First-principles data

SCAN predicts that SbB$_{7}$P$_{6}$As$_{2}$ [#156] has a mean density of states in a window of roughly ±0.4 eV centred on E$_{F}$ of 0.058 states/eV per atom. BEEF-vdW predicts that Cu3AlGa2Te6 [Cm] (Cm order with 40% unlike pairs) has a mean density of states in a window of roughly ±0.4 eV centred on E$_{F}$ of 0.175 states/eV per atom. DFT-LDA gives ZrNbCAs [P-3m1] (P-3m1 order with 10% unlike pairs) a mean density of states in a window of roughly ±0.4 eV centred on E$_{F}$ of 0.228 states/eV per atom. r²SCAN+rVV10 predicts that Ta$_{4}$ReTe$_{10}$ [#8] (-2% biaxial strain in the (001) plane) has a mean density of states in a window of roughly ±0.4 eV centred on E$_{F}$ of 0.462 states/eV per atom, an E$_{strain}$ of 6.396 meV per atom and an avg. in-plane stress (+ = tension) of -1.869 GPa. MVS gives SnPt$_{4}$Te$_{10}$ [#12] (at 3 GPa) a mean density of states in a window of roughly ±0.4 eV centred on E$_{F}$ of 0.287 states/eV per atom. HSE03 gives Ti12CO3N2 [Cmm2] (at 2.5 GPa) a mean density of states in a window of roughly ±0.4 eV centred on E$_{F}$ of 0.417 states/eV per atom. OFR2 gives SrCa$_{3}$Ir$_{2}$Ag$_{2}$N$_{2}$ [#69] a mean density of states in a window of roughly ±0.4 eV centred on E$_{F}$ of 0.381 states/eV per atom. GGA-PBEsol predicts that LaY3Si4 [Cm] (Cm order with 39% unlike pairs) has a mean density of states in a window of roughly ±0.4 eV centred on E$_{F}$ of 0.610 states/eV per atom and an energy difference ΔE with respect to the Amm2 arrangement having 39% dissimilar-atom pairs of -9.743 meV per atom.